Calculated properties

crystal  symmetry  system  functional  result  lab value
Al4Co5Ti  P4/mmm  -  GGA-PBEsol  lattice parameter a 2.876 Å; unit cell dimension c 14.06 Å; crystal density 6.428 g cm⁻³; ⟨dNN⟩ 2.464 Å; distance from aluminum to the closest atom in its first coordination shell 2.456 Å; maximum first-shell Al–neighbour separation r_max 2.876 Å  -
FeMnO3  P21/m  -  r²SCAN  lattice parameter a 5.252 Å; b-axis lattice constant 2.901 Å; unit cell dimension c 6.881 Å; crystal density 5.133 g cm⁻³; ⟨dNN⟩ 1.923 Å; angle β between the conventional lattice vectors a and c 101.5 deg  FeMnO3 (bixbyite, Ia-3): density 4.945 g/cm³
Mo2Se10Sn3  C2/m  -  r2SCAN+rVV10  lattice parameter a 33.89 Å; b-axis lattice constant 3.654 Å; ⟨dNN⟩ 2.570 Å  -
Co3Rh  P-6m2  -  GGA-PBEsol  lattice parameter a 2.553 Å; unit cell dimension c 8.072 Å; crystal density 10.19 g cm⁻³; ⟨dNN⟩ 2.460 Å; distance from rhodium to the closest atom in its first coordination shell 2.553 Å; maximum first-shell Rh–neighbour separation r_max 2.570 Å  -
Ta7Co  Pm-3  -  r²SCAN  lattice parameter a 5.176 Å; crystal density 15.88 g cm⁻³; ⟨dNN⟩ 2.638 Å; distance from cobalt to the closest atom in its first coordination shell 2.885 Å; maximum first-shell Co–neighbour separation r_max 2.885 Å  -
HgMg3Se8Zn4  P3m1  -  HSE  lattice parameter a 4.135 Å; unit cell dimension c 27.10 Å; crystal density 4.828 g cm⁻³; ⟨dNN⟩ 2.506 Å; distance from zinc to the closest atom in its first coordination shell 2.469 Å; maximum first-shell Zn–neighbour separation r_max 2.513 Å  -
HfSe6Zr2  P-31c  +2% biaxial strain in the (0001) plane  r2SCAN+D3(BJ)  lattice parameter a 6.663 Å; unit cell dimension c 12.24 Å; crystal density 5.889 g cm⁻³; ⟨dNN⟩ 2.684 Å; distance from zirconium to the closest atom in its first coordination shell 2.705 Å; maximum first-shell Zr–neighbour separation r_max 2.706 Å  -
Bi3S4  C2/m  -  r2SCAN+rVV10  lattice parameter a 7.525 Å; b-axis lattice constant 3.971 Å; unit cell dimension c 12.34 Å; crystal density 6.884 g cm⁻³; ⟨dNN⟩ 2.773 Å; angle β between the conventional lattice vectors a and c 98.83 deg  -
AgCuO4Pd  Imma  -0.5% biaxial strain in the (001) plane  r²SCAN  lattice parameter a 5.580 Å; b-axis lattice constant 6.146 Å; unit cell dimension c 9.631 Å; crystal density 6.874 g cm⁻³; ⟨dNN⟩ 1.989 Å; distance from copper to the closest atom in its first coordination shell 1.912 Å  -
AuBiCs2  Cmcm  -  HSE  lattice parameter a 11.95 Å; b-axis lattice constant 8.109 Å; unit cell dimension c 7.493 Å; crystal density 6.148 g cm⁻³; ⟨dNN⟩ 3.238 Å  -
CLu3Sn  Pm-3m  -  r²SCAN  lattice parameter a 4.738 Å; crystal density 10.23 g cm⁻³; ⟨dNN⟩ 2.565 Å  -
Ge2Pb2Si  Cm  +1% uniaxial strain along [100]  r²SCAN  lattice parameter a 22.89 Å; b-axis lattice constant 4.227 Å; unit cell dimension c 6.196 Å; crystal density 6.758 g cm⁻³; ⟨dNN⟩ 2.547 Å; distance from germanium to the closest atom in its first coordination shell 2.409 Å  -